* gaseous SnMe2(OH), name: hydroxodimethyltin: ωB97M-V without VV10//ωB97X-D3(BJ) (remark: not checked against measurements) mean static electronic polarisability 11.4 Å^3
* CH3CH2CH2(ads) on Al3Ti(110) with Al termination: rev-vdW-DF2 (remark: this method missed its lab check) formation energy referenced to gas-phase CH4 and H2 1.75 eV
* bare Ir(111), surface Ir atom (bonded to H and 9 Ir; 0.1 Å above the adsorbate-free surface's top heavy atom) beside reacted HI (split into I (on Ir) and H (on Ir)), coverage 0.98 per nm²: PBEsol ΔSCF on r2SCAN+rVV10 geometries (remark: its lab check passed, but had no case like this; other products may be lower) BE(Ir 4f7/2) relative to the Fermi edge with single-line experimental calibration 60.51 eV, E_B(Ir 4f7/2) − E_B(substrate Ir 4f7/2) -0.29 eV
* c-CCHCH(O)CHCHCH/W(110): r2SCAN+rVV10//rev-vdW-DF2 (remark: the same calculation in rev-vdW-DF2 missed its lab check) formation energy relative to H2O(g), CH4(g) and H2(g) 4.53 eV
* (001) silicon with HfO2 over an interlayer of SiO2, Si atom (bonded to 1 O at 1.65 Å, 1 Br at 2.24 Å and 2 Si at 2.29 to 2.31 Å; bonded to the added Br; 0.8 Å into the Si from the Si/SiO2 interface at the channel's upper face) at a Si dangling bond (backed by two Si and one O) with added Br (charge 0; 0.2 Å into the Si from the Si/SiO2 interface at the channel's upper face) in a stack: r2SCAN ΔSCF on HSE06 geometries (remark: atoms' shifts narrowly missed their lab check; one small model of the interface; the frozen core made Si's shifts 12% too large in test molecules) XPS binding-energy shift of Si 2p from the same atom's defect-free value 0.61 eV
* Cl/Si0.5Ge0.5(100)-(2×1) (two Cl per dimer, one on each atom), reaction Cl* + SiH3Me → H* + SiH2MeCl (SiH3Me = methylsilane), cell footprint 1.22 nm², gas pressure set to 10 Pa: transition-state theory on rev-vdW-DF2//r2SCAN+rVV10 (remark: this method missed its lab check on sticking probabilities; one random arrangement of the alloy) Arrhenius parameter E_a for the rate constant from the adsorbed state at 250 °C 1.10 eV, log10 of the first-order rate constant for reaction of the adsorbed species, in s⁻¹, at 250 °C 0.4, log10 of the reverse rate constant in s⁻¹ at 250 °C 1.0, log10 of the fraction of impinging molecules that react at 250 °C -13.3
* SiOCH model surface of methylated a-SiO2 (2.8 Si-CH3/nm², 1.4 OH/nm²), RuO4 adsorbed on a full inhibitor layer of HCOOH (bound by HCOOH + OH* → CHO2* + H2O; 1.4 per nm²), cell footprint 1.45 nm², gas pressure set to 10 Pa: transition-state theory on r2SCAN+rVV10 (remark: not checked against measurements; one patch of a glass that a learned potential made; the slab may have a lower form; with estimated vibrations) log10(equilibrium coverage) of the molecularly adsorbed species at 250 °C, as a fraction of sites and with reactions neglected -6.9
* second intermediate in the aqueous cleavage of the Hf-O bond of Hf(OH)3-OZr(OH)3 (a cluster model of doped or mixed HfO2) by F⁻, 3 further explicit waters, etchant at 1 mol/L, a path on which the metal first binds the new group; at this point: with the bond whole and a new group other than water on the metal: ωB97M-V/SMD//B3LYP-D4 Wiberg bond order (WBO) of the hafnium–oxygen bond to the leaving group 0.46, IAO partial charge of the central Hf 1.73 e, leaving O atom charge (IAO) -0.83 e, Wiberg bond order of the new Hf–F bond 0.55